Simulation summary

crystal; space group; theory; result
D1a WNi4; -; PBEsol; "phonon-limited resistivity along the most conductive direction at 300 K 19.58 μΩ cm; ratio of the resistivity along the least conductive direction to that along the most conductive 1.65; electron-phonon resistivity at 77 K in the Ziman approximation 3.04 μΩ cm; relative temperature coefficient of the electron-phonon resistivity, d(ln ρ)/dT, at 300 K 0.381 % per K; Drude relaxation time at 300 K 17.4 fs; plasma frequency (PBEsol) 3.25 eV"
LuScNi2B8; Amm2; PBEsol, Reuss's bound at 300 K; bulk modulus in the Reuss approximation at 300 K calculated with the PBEsol functional 207.7 GPa
Yb2Tl; P63/mmc, hexagonal; r2SCAN; formation energy -0.4 eV per atom
KTaSiO5; Pna21; r2SCAN; "density ρ 4.64 g/cm^3; ΔE vs. competing phases 5 meV per atom; cohesive energy per atom 6.45 eV per atom"
CaCu2Si; P63/mmc, hexagonal; PBEsol; volume 17 Å^3/atom
TlFeSe2; Fdd2, orthorhombic; r2SCAN+rVV10, averaged at 300 K; ⟨mh*⟩ 0.81 m0
garnet-type Ca3In2Si3O12; -; r2SCAN; "electronic part of the relative permittivity (εel) 3.23; lowest optical phonon frequency at Γ 96 cm^-1; highest zone-centre vibrational frequency including the LO shift 984 cm^-1"
NaHg; I4/mmm, tetragonal; r2SCAN; theoretical band gap 0.0 eV
Ba2TaS4; I4/mmm, tetragonal; r2SCAN+rVV10; volume 26 Å^3/atom
LaIr2Si2; I4/mmm; linear response in PBEsol; electron-phonon interaction constant λ 0.35
Zn2GeMo2O8; P63cm, hexagonal; r2SCAN with independent particles and HSE06's gap, at 589 nm; "birefringence Δn at 589 nm for a photon energy below the direct gap 0.481; real part of the refractive index at 589 nm (provided the direct gap exceeds the photon energy) 2.52"
NaCdF3; R3c, rhombohedral; HSE06; theoretical band gap 5.6 eV